LAK on r²SCAN geometries predicts that an In atom (bonded to 5 O; 3.79 Å from the defect) at an O vacancy holding two H (charge 0; as two H on metals; the missing O was bonded to 1 Ga and 2 Zn; nearest metals Zn at 1.7 Å, Ga at 2.2 Å, Zn at 2.6 Å, Zn at 3.3 Å and Ga at 3.7 Å) in low-density amorphous structure of InGaZnO4 at 5.53 grams per cubic centimetre (remark: such values missed their lab check, which had only other elements; a learned potential made the glass; includes a lasting rearrangement of the glass) has a ¹¹⁵In quadrupolar coupling constant C_Q of -183 MHz.